First-principles data

formula	space group	functional	ΔE relative to P3m1 [meV atom⁻¹]
ZrSSe	P2_1/m, No. 11	RPA@r²SCAN	8.34